First-principles data

Ag5(HF2)2F8 (space group C2/m) by DFT-r2SCAN -> calculated band gap 1.1 eV
SnMoO<sub>5</sub> (space group I-4m2, #119) by r2SCAN+rVV10 -> density 4.97 g/cm³, energy above competing phases 126 meV/atom, cohesive energy 5.29 eV/atom
K<sub>2</sub>BaMgI<sub>6</sub> (space group Cmc2<sub>1</sub>, #36) by DFT-HSE06 -> calculated least direct gap 4.41 eV, calculated band gap with spin-orbit coupling 4.25 eV
Fe<sub>5</sub>Co<sub>3</sub> (space group Im-3m, #229) by DFT-r2SCAN -> net magnetic moment 2.4 μB per atom
Y<sub>2</sub>Co<sub>2</sub>Se<sub>5</sub> (space group C2/m, #12) by r2SCAN+rVV10 -> formation energy -1.2 eV per atom
TiSbSe<sub>3</sub> (space group Pnma, #62) by r2SCAN+rVV10 (remark: the magnetic order is undecided) -> net magnetic moment 0.2 μB per atom
GaPO4 (space group C2221) by DFT-r2SCAN -> density 3.27 g/cm³, energy above competing phases 8 meV/atom, cohesive energy 5.24 eV/atom [experimental value: density 3.26 g/cm³ (orthorhombic (pseudotetragonal), metastable modification, X-ray density)]
CaIrO<sub>3</sub>F (space group P2<sub>1</sub>/c, #14) by DFT-r2SCAN -> largest atomic moment 0.61 μB, magnetisation 0.00 T, lead of parallel spins over the best other order -69 meV per magnetic atom
ScMn3Si (space group P21/m) by DFT-r2SCAN -> formation energy -0.4 eV per atom
NiSnO3 (space group R-3), double counting: following, bands: r2scan, kelvin: 600 by r2SCAN+DMFT at 600 K, paramagnetic -> gap of the paramagnet by DMFT 3.4 eV, paramagnet's largest lasting local moment along one axis by DMFT 1.89 μB, largest instantaneous local moment along one axis by DMFT 1.92 μB
Ti<sub>7</sub>Ge (space group P-6m2, #187) by DFT-r2SCAN -> density 5.09 g/cm³, energy above competing phases 45 meV/atom, cohesive energy 4.79 eV/atom, states at Fermi level 0.51 per eV per atom
MnPdGe (space group Pnma), (201) surface by DFT-r2SCAN -> surface energy 1.2 J/m²
HgCdZn<sub>2</sub>Te<sub>4</sub> (space group I-42m, #121) by r2SCAN+rVV10 -> density 6.34 g/cm³, energy above competing phases 12 meV/atom, cohesive energy 2.36 eV/atom
MnGaO<sub>3</sub> (space group Pnma, #62) by DFT-r2SCAN -> formation energy -2.0 eV per atom
NiSnTe<sub>3</sub> (space group P6<sub>3</sub>/mmc, #194) by r2SCAN+rVV10 -> formation energy -0.1 eV per atom
Y2Re2O7 (space group Fd-3m) by DFT-r2SCAN -> formation energy -2.6 eV per atom